Computed values

## BiCsSeS (R3m)
r²SCAN+rVV10 results
electron effective mass: 0.25 electron masses

## Hg$_{4}$PbF$_{10}$ (I4/m)
DFT-r2SCAN results
electron effective mass: 1.40 electron masses